Simulation summary

Q: What does RPBE//PBE0-D3(BJ) give for the gas-phase reaction NbH3Cp2 → NbH2Cp2 + H (remark: not checked against measurements)?
A: The reaction enthalpy at 298 K is 235.7 kJ/mol.

Task: estimate the r2SCAN result for the divacancy (Vac_C–Vac_C) in cubic diamond (C) (in its lowest form at each charge) (remark: the spin is unsure).
Answer: transition level above valence band (0/-1) 1.83 eV, pressure coefficient of the transition level's height above the valence band (0/-1) -1 meV/GPa and pressure coefficient of the transition level's depth below the conduction band (0/-1) 7 meV/GPa

Task: estimate the r2SCAN on r2SCAN+rVV10 geometries result for a C atom (in C13H17HfO4; bonded to H, 2 C and Hf; C-C 1.41 to 1.42 Å, C-Hf 2.53 Å; one of 4 alike) of the adsorbed product of the step O-Hf(MeCp)2(OMe)* + O3 → O-Hf(MeCp)(OMe)(MeCpO3)* (earlier: Hf(MeCp)2Me(OMe) binds at O-H and loses Me as CH4) on hydroxylated α-cristobalite SiO2(101) (single silanols, 4.9 OH/nm²) (coverage 0.61 per nm²) (remark: the product may have lower forms).
Answer: Bader charge of C (ground state) -0.26 e, Bader charge of C (with the core hole, counting its charge) -1.29 e, adsorbate's gain of Bader electrons with the core hole (which overstates the charge transfer) 0.11 and range of the initial-state C 1s shifts over the like atoms (highest less lowest) 0.23 eV

Task: estimate the r2SCAN result for rhenium on the aluminum site in Al6Re (space group Cmcm, no. 63) (site of multiplicity 8 and symmetry m..).
Answer: relaxation volume (112-site supercell) -2.6 Å³

Task: estimate the PBEsol ΔSCF on r2SCAN+rVV10 geometries result for a C atom (bonded to 3 H and N; one of 4 alike) of intact adsorbed SiH2(NMe2)2 on adsorbate-free Si(100) with buckled Si-Si dimers in a p(2×2) arrangement (coverage 0.85 per nm²) (remark: not checked against measurements; partly dissociated, with a bond stretched by over 18%).
Answer: core-level C 1s binding-energy shift (relative to C bonded to 3 H and N in gaseous SiH2(NMe2)2) -0.22 eV

Task: estimate the transition-state theory on ωB97M-V//r2SCAN+rVV10 result for hexafluoroacetylacetone (enol) adsorbed on amorphous Al2O3 with 7.2 OH per nm² (1.11 nm² cell, gas at 10 Pa) (remark: not checked against measurements; one patch of a glass that a learned potential made; the slab has a lower form).
Answer: log10 of the equilibrium fractional coverage by the intact molecule, ignoring reactions (250 °C) -3.1

Q: What does LDA give for wurtzite AlN with Li on 8.33% of the cation sites and P on 8.33% of the cation sites (stress-free, one quasi-random Al40Li4P4N48 cell) (remark: the same calculation in r2SCAN+rVV10 missed its lab check)?
A: The electromechanical coupling kt² is 7.0 %.

Q: What does HSE06 on r2SCAN geometries give for an In atom (bonded to 6 O; 2.88 Å from the defect) at interstitial H (charge +1; as a hydroxyl; nearest metals In at 2.4 Å, Ga at 2.7 Å, In at 2.7 Å, In at 2.8 Å and In at 2.9 Å) in amorphous In-Ga-O with In:Ga = 3:1 (remark: such values missed their lab check, which had only other elements; a learned potential made the glass)?
A: The quadrupole coupling C_Q of ¹¹⁵In is -371 MHz.

Q: What does HSE06 ΔSCF on r2SCAN+rVV10 geometries give for a surface O atom (bonded to Zn, and to Si of the adsorbate; 0.1 Å above the adsorbate-free surface's top heavy atom) beside the adsorbed product of the step O-H* + SiH2Cl2 → O-SiH2Cl* + HCl on hydroxyl-terminated wurtzite ZnO(0001) with bridging OH at a surface density of 5.6 nm⁻² (coverage 0.92 per nm²) (remark: its lab check passed, but had no case like this; the slab has an unscreened polarization field; the slab's own field lowers the top's lines by roughly 0.2 eV against the substrate's; the product may have lower forms)?
A: The core-level O 1s binding energy (from the vacuum level of the adsorbate-free surface, calibrated to one measured line) is 534.07 eV and the core-level O 1s binding-energy shift (relative to the substrate's own line) is 0.95 eV.

Task: estimate the PBE0-D3(BJ)/SMD//B3LYP-D4 result for the aqueous cleavage of the Si-N bond of Si(NH2)2F-NHSiH3 (a cluster model of silicon nitride) by H2O2 (keeping its O-O bond) (3 further explicit waters, etchant at 1 mol/L, associative path) (remark: this method missed its lab check; the change with temperature is unreliable; probably overstates the barrier, as another protonated group would leave first; ωB97M-V's Si-N barriers are far below those from measured etch rates).
Answer: log10 of the Eyring rate per bond in s⁻¹ (80 °C, 1 mol/L of etchant) 4.9

Task: estimate the r2SCAN result for substitutional N (N_W) in the off-centre configuration in W5Si3 (space group I4/mcm, no. 140) (the 16k W site) (remark: not checked against measurements).
Answer: formation energy relative to that of N's most stable site (extreme W-rich limit, where a native defect costs no energy) 1.36 eV, formation energy relative to that of N's most stable site (extreme Si-rich limit, where a native defect costs no energy) 0.78 eV and formation energy relative to that of N's most stable site (chemical potentials midway between their two extremes) 0.78 eV

Task: estimate the rev-vdW-DF2//PBE0-D3(BJ) result for the gas-phase reaction Al(acac)I2 → Al(CH3)I2 + CH3C(O)CHCO (acac: acetylacetonate) (remark: not checked against measurements).
Answer: reaction enthalpy at 298 K 331.8 kJ/mol